First-principles data

Within QSGW, SiO₂ in P6₃22 is found to have a theoretical E_gap of 10.28 eV. As measured, SiO2 (amorphous, fused silica) has a band gap of 9.0 eV (298 K).